{"formula": "GaNO2Zn2", "sg": "Cmc21, #36", "xc": "DFT (r2SCAN)", "remark": "signs depend on the cell's orientation", "piezoelectric matrix element d15 (strain-charge form) [pC/N]": 8.4, "piezoelectric matrix element d24 (strain-charge form) [pC/N]": 7.4, "piezoelectric matrix element d31 (strain-charge form) [pC/N]": 3.5, "piezoelectric matrix element d32 (strain-charge form) [pC/N]": 3.0, "piezoelectric matrix element d33 (strain-charge form) [pC/N]": -5.6}
{"formula": "Zn4OS3", "sg": "P-43m", "xc": "DFT (r2SCAN)", "remark": "signs depend on the cell's orientation", "piezoelectric matrix element d14 (strain-charge form) [pC/N]": -5.3}